Formula; Case; Method; Remark; Longitudinal surface stress along the 5.08 Å edge of the surface cell (negative if compressive) [N/m]; Surface stress f_⊥ (perpendicular to the 5.08 Å cell edge, positive for tension) [N/m]; abs. shear surface stress (along the 5.08 Å cell axis) [N/m]
freestanding ZrO2 membrane with (110) faces and 8 cation layers, derived from the polar oIII polymorph (Pca2_1); polar axis along c, 1 HF adsorbed on each surface per 37 Å² cell; r2SCAN+rVV10; not checked against measurements; -1.59; 0.79; 0.01